Computed values

When Pt2NiAgCo8 (P2/m, monoclinic) is calculated with PBEsol, the enthalpy of formation is 0.08 eV atom⁻¹.
We ran HSE06 on Ti2SiGeO8 (I-4m2, tetragonal) and found that its calculated band-gap energy is 4.42 eV.
When TiV2Mn (Fm-3m, cubic) is calculated with MACE-MPA-0 (machine-learned potential), the enthalpy of formation is -0.08 eV atom⁻¹.
When SiGeO4 (Cmmm, orthorhombic) is calculated with mBJ, the harmonic average of the effective mass of holes over crystal directions is 1.454 m0.
We ran r2SCAN on YRu2Hg3 (P6/mmm, hexagonal) and found that its electronic DOS in a window of about ±0.2 eV centered on the Fermi energy is 0.661 states/eV per atom, its spin polarization near the Fermi level is -34.63 % and its largest local magnetic moment (spin contribution) is 1.182 μ_B.
When LiAuH2 (R-3m, rhombohedral) is calculated with PBEsol, the C33 is 117.4 GPa, the C44 is 26.03 GPa, the Poisson's ratio νH in the Hill approximation is 0.269, the polycrystalline longitudinal sound velocity is 3.202 km/s, the transverse wave speed cT in a polycrystalline solid is 1.800 km/s and the Debye temperature derived from elastic moduli is 276.2 K.
When Sr3Mg2Ag2Bi4 (P-3m1, trigonal) is calculated with r2SCAN, the crystallographic density Dx is 6.597 g/cc, the mean NN distance is 3.050 Å, the a-axis lattice constant is 4.870 Å, the c lattice constant is 16.70 Å and the first-shell ⟨d⟩ at the Bi site is 2.899 Å.
When ZrVCu2Ga4 (P4mm) (-3% uniaxial strain along [100]) is calculated with r2SCAN, the average volume per atom is 15.0 A^3/atom.
When C6Al2Cl10N2S4 (P-1, triclinic) is calculated with r2SCAN+D4 (remark: doubtful), the electron effective mass is 2.15 m0.
When Ca2MnO3Br (P4/nmm, tetragonal) is calculated with LDA (remark: not the ground state), the electronic DOS in a window of about ±0.4 eV centered on the Fermi energy is 0.169 states/eV per atom, the spin polarization near the Fermi level is 95.86 % and the largest local magnetic moment (spin contribution) is 3.697 μ_B.
We ran r2SCAN+D3(BJ) on C14H18Br2N2Pd (P-1) (at 2 GPa) and found that its longest C–neighbour distance in the first coordination sphere is 1.486 Å and its relative volume change is -10.82 %.
When CsICl6 (R-3, rhombohedral) (under biaxial strain of -4.5% in the (0001) plane) is calculated with r2SCAN, the electron effective mass is 1.32 m0.